DFT results

With r2SCAN, we obtain for the (11-20) rhombohedral Ta4Mo3 surface [R3m] (9.1 Å slab) a mean distance to the nearest neighbour of 2.690 Å, a distance between the film's outermost nuclei of 6.921 Å and a shortest distance between two atoms of 2.638 Å.
With HSE06, we obtain for the (110) surface of In2Ti2O7 [C2/m] (15.6 Å film) a mean distance to the nearest neighbour of 1.872 Å, a distance between the film's outermost nuclei of 14.82 Å and a shortest distance between two atoms of 1.789 Å.
With HSE06, we obtain for the (010) monoclinic Sc2Te3 surface [P2_1/m] (8.1 Å slab) a mean distance to the nearest neighbour of 2.761 Å, a distance between the film's outermost nuclei of 7.232 Å and a shortest distance between two atoms of 2.687 Å.
Calculations on the (110) tetragonal Ag3Cu2 surface [P4mm] (8.1 Å slab) with r2SCAN yield a mean distance to the nearest neighbour of 2.628 Å, a distance between the film's outermost nuclei of 6.222 Å and a shortest distance between two atoms of 2.400 Å.
Calculations on the (001) orthorhombic CuPSe surface [Pnma] (10.7 Å slab) with r2SCAN yield a mean distance to the nearest neighbour of 2.210 Å, a distance between the film's outermost nuclei of 9.855 Å and a shortest distance between two atoms of 2.159 Å.
With r2SCAN, we obtain for the (11-20) rhombohedral CsClF6 surface [R-3] (11.8 Å slab) a mean distance to the nearest neighbour of 1.951 Å, a distance between the film's outermost nuclei of 10.61 Å and a shortest distance between two atoms of 1.745 Å.
Calculations on the (11-20) rhombohedral NiAgCu5 surface [R3m] (3.9 Å slab) with r2SCAN yield a mean distance to the nearest neighbour of 2.434 Å, a distance between the film's outermost nuclei of 3.032 Å and a shortest distance between two atoms of 2.236 Å.
Calculations on the (100) tetragonal Pb4SnS5 surface [I4/m] (13.9 Å slab) with HSE06 yield a mean distance to the nearest neighbour of 2.742 Å, a distance between the film's outermost nuclei of 12.89 Å and a shortest distance between two atoms of 2.606 Å.
With PBEsol, we obtain for the (100) surface of V4Pd [Fmmm] (10.7 Å film) a mean distance to the nearest neighbour of 2.456 Å, a distance between the film's outermost nuclei of 9.650 Å and a shortest distance between two atoms of 2.345 Å.
With r2SCAN, we obtain for the (010) orthorhombic Sc2PdCuAl4 surface [Amm2] (10.3 Å slab) a mean distance to the nearest neighbour of 2.548 Å, a distance between the film's outermost nuclei of 8.373 Å and a shortest distance between two atoms of 2.460 Å.
Calculations on the (110) surface of Sr2ZnPAs [Cmc21] (4.1 Å film) with HSE06 yield a mean distance to the nearest neighbour of 2.582 Å, a distance between the film's outermost nuclei of 3.702 Å and a shortest distance between two atoms of 2.328 Å.
With r2SCAN, we obtain for the (001) FeB-type HfSi surface [Pnma] (5.2 Å slab) a mean distance to the nearest neighbour of 2.543 Å, a distance between the film's outermost nuclei of 4.186 Å and a shortest distance between two atoms of 2.395 Å.
Calculations on the (110) surface of Au2Ag8Zn [C2/m] (7.8 Å film) with r2SCAN yield a mean distance to the nearest neighbour of 2.784 Å, a distance between the film's outermost nuclei of 7.125 Å and a shortest distance between two atoms of 2.710 Å.
Calculations on the (110) surface of Mg2RhAu [P4/mmm] (6.9 Å film) with r2SCAN yield a mean distance to the nearest neighbour of 2.687 Å, a distance between the film's outermost nuclei of 4.639 Å and a shortest distance between two atoms of 2.595 Å.
With PBEsol, we obtain for the (100) tetragonal Na2ZnSiSe4 surface [I-4] (13.3 Å slab) a mean distance to the nearest neighbour of 2.442 Å, a distance between the film's outermost nuclei of 12.60 Å and a shortest distance between two atoms of 2.212 Å.
With r2SCAN, we obtain for the (100) tetragonal CaScSe2 surface [P4/nmm] (7.9 Å slab) a mean distance to the nearest neighbour of 2.722 Å, a distance between the film's outermost nuclei of 6.341 Å and a shortest distance between two atoms of 2.613 Å.
Calculations on the (001) monoclinic VMo4 surface [C2/m] (8.0 Å slab) with r2SCAN yield a mean distance to the nearest neighbour of 2.533 Å, a distance between the film's outermost nuclei of 6.903 Å and a shortest distance between two atoms of 2.430 Å.
Calculations on a (111) film of Y2FeGa6 (~15 Å thick, indexed on the ordered crystal's axes, outermost Ga replaced by Zn) with PBEsol yield a mean distance to the nearest neighbour of 2.526 Å, a height between the outermost atoms of 12.77 Å and a distance from a replaced site to the nearest atom of the rest of the film of 2.394 Å.
Calculations on the (101) tetragonal Ta5RhPt4 surface [P4/mmm] (8.3 Å slab) with r2SCAN yield a mean distance to the nearest neighbour of 2.721 Å, a distance between the film's outermost nuclei of 7.720 Å and a shortest distance between two atoms of 2.624 Å.
Calculations on the (110) tetragonal La5Ag3 surface [P4/mmm] (5.3 Å slab) with r2SCAN yield a mean distance to the nearest neighbour of 3.059 Å, a distance between the film's outermost nuclei of 2.653 Å and a shortest distance between two atoms of 3.024 Å.
With HSE06, we obtain for the (110) orthorhombic AgBiSF2 surface [Cmcm] (11.0 Å slab) a mean distance to the nearest neighbour of 2.286 Å, a distance between the film's outermost nuclei of 9.989 Å and a shortest distance between two atoms of 2.173 Å.
Calculations on the (110) tetragonal Pt2Pd surface [I4/mmm] (9.8 Å slab) with r2SCAN yield a mean distance to the nearest neighbour of 2.735 Å, a distance between the film's outermost nuclei of 7.938 Å and a shortest distance between two atoms of 2.718 Å.
Calculations on the (010) surface of La3Pt4Ge2 [C2/m] (6.5 Å film) with PBEsol yield a mean distance to the nearest neighbour of 2.648 Å, a distance between the film's outermost nuclei of 4.724 Å and a shortest distance between two atoms of 2.398 Å.
With r2SCAN, we obtain for the (100) monoclinic Ta4CS5 surface [C2/m] (14.6 Å slab) a mean distance to the nearest neighbour of 2.309 Å, a distance between the film's outermost nuclei of 12.51 Å and a shortest distance between two atoms of 2.058 Å.